rev-vdW-DF2//r2SCAN+rVV10 gives the reaction O-H* + Si(OEt)4 + MeNH2 → O-Si(OEt)3* + EtOH + MeNH2 (first ligand exchange) on hydroxylated α-cristobalite SiO₂(101) (single silanols, 4.9 OH/nm²) (1.63 nm² cell) (remark: r2SCAN+rVV10 missed its lab check on barriers) a reaction barrier with respect to the adsorbed initial state of 0.65 eV, a ΔETS (vs. separated reactants) of -1.37 eV, a reverse barrier height measured from the adsorbed product state of 0.96 eV and an overall energy barrier including desorption (largest rise from any state to a subsequent one) of 1.65 eV. HSE06-D3(BJ)//r2SCAN+rVV10 with a CCSD(T) cluster correction gives the reaction N-Zr(NH2)(NMe2)2* + NH3 → N-Zr(NH2)2(NMe2)* + HNMe2 (co-reactant's ligand exchange; following N-H* + Zr(NMe2)4 → N-Zr(NMe2)3* + HNMe2 and then N-Zr(NMe2)3* + NH3 → N-Zr(NH2)(NMe2)2* + HNMe2; the grafted Zr is bonded to one NH and one NH2 of the surface) on β-Si₃N₄(0001) slab with 6.0 NH₂ and 6.0 NH surface sites per nm² (1.50 nm² cell) (remark: r2SCAN+rVV10 missed its lab check on barriers) a reaction barrier with respect to the adsorbed initial state of 0.97 eV, a ΔETS (vs. separated reactants) of 0.43 eV, a reverse barrier height measured from the adsorbed product state of 0.85 eV and an overall energy barrier including desorption (largest rise from any state to a subsequent one) of 1.00 eV. HSE06-D3(BJ)//r2SCAN+rVV10 with a ωB97M-V cluster correction gives the etch step FNO(g) → F (held as an anion, near the surface but with no covalent bond to it) + NO (near the surface, with no covalent bond to it), with none of the surface's bonds parted, where the NO is held as a cation (the first reaction of FNO near the Si-Si back bond of (*Si)2(*SiCl)SiCl) on chlorine-passivated Si(100)-2×1 surface with one chlorine atom on each dimer atom (1.18 nm² cell) (remark: r2SCAN+rVV10 missed its lab check on barriers; a lower path may exist; another bond may react more easily; the saddle may be that of another motion) an activation energy Ea with respect to the adsorbed reactant state of 0.03 eV, a ΔETS vs. isolated reactants of 0.00 eV, a reverse activation barrier of 0.02 eV and an overall Ea (max. rise from any state to a later state) of 0.03 eV. ωB97M-V//r2SCAN+rVV10 with a CCSD(T) cluster correction predicts that the reaction GeH3SiH3(g) + H* → SiH3* + GeH4(g) (exchange with a surface group; the two bonds swap partners) at a surface Ge atom on Ge(110):H (1.36 nm² cell) (remark: not checked against measurements) has an energy barrier measured from the adsorbed state of 2.58 eV, an energy of the transition state above the separated reactants of 2.30 eV, a reverse reaction barrier relative to the adsorbed product state of 2.77 eV and an overall energy barrier including desorption (largest rise from any state to a later one) of 2.58 eV. rev-vdW-DF2//r2SCAN+rVV10 gives the etch step (*Ge)2SiCl2 → the surface without it + SiCl2(g) (SiCl2 leaving; once the site has reacted with 1 HCl) on (2×1)-reconstructed Si₀.₅Ge₀.₅(100) surface with each dimer atom terminated by one chlorine atom (at the Si that starts bonded to Cl at 2.05, Cl at 2.07, Ge at 2.40 and Ge at 2.41 Å, whose 2.41 Å bond breaks, whose 2.40 Å bond breaks, 1.22 nm² cell) (remark: r2SCAN+rVV10 missed its lab check on barriers; includes the strain of a crowded layer; one random arrangement of the alloy; the saddle may be that of another motion) an activation energy of 1.25 eV, an activation energy of the reverse reaction starting from the adsorbed products of 0.09 eV and an overall energy barrier (largest increase from any state to a subsequent one, including desorption) of 1.92 eV. r2SCAN+rVV10 predicts that the reaction Zn-O + CH3OH → Zn-OCH3 + H-O of one molecule with one Zn-O bond in InGaZnO₄ in non-crystalline form (at the bond with the lowest transition state found) (remark: barely checked against measurements; a learned potential made the glass; probably about 0.2 eV too low, to judge by coupled cluster on molecules; the search is unsure in glasses with a metal; the molecule may have easier ways to react; a higher saddle may lie on the way; includes the molecule's move from another atom, where it may react more easily) has a barrier height from the molecule's lowest-energy configuration adjacent to the bond of 0.01 eV. r2SCAN+rVV10 gives the etch step SF6(g) → 3 F (each on 1 Al) + SF3 (near the surface, with no covalent bond to it), where the SF3 is held as a cation (SF6 breaking its S-F bond) on Al₂O₃(0001) (α phase, bare surface) (1.37 nm² cell) (remark: not checked against measurements; a spin crossing wasn't calculated; the saddle may be that of another motion) an energy barrier from the adsorbed state of 0.96 eV, a ΔETS (relative to the separated reactants) of 0.50 eV, a reverse activation barrier, Ea,rev of 3.12 eV and an effective barrier, defined as the largest rise from any state to a later state of 0.96 eV. PBE0-D3(BJ) on r2SCAN+rVV10 geometries gives the reaction Al-N + NH3 → Al-NH2 + H-N of one molecule with one Al-N bond in Al₃O₃N in non-crystalline form (at the bond with the lowest transition state found) (remark: barely checked against measurements; a learned potential made the glass; probably about 0.2 eV too low, to judge by coupled cluster on molecules; the search is unsure in glasses with a metal; the molecule may have easier ways to react; includes the molecule's move from another atom, where it may react more easily) a barrier height from the molecule's lowest-energy configuration adjacent to the bond of 0.07 eV. rev-vdW-DF2//r2SCAN+rVV10 predicts that the reaction TiCl3* → TiCl2* + Cl* (further dissociation; following TiCl4 → TiCl3* + Cl*; the grafted Ti is bonded to three Pt of the surface) on clean platinum (111) surface (1.07 nm² cell) (remark: not checked against measurements; a higher saddle may lie on the way; its electronic state is in doubt; the saddle covers only part of the step; the saddle may be that of another motion) has an activation energy of 0.52 eV and a barrier for the reverse reaction of 0.11 eV.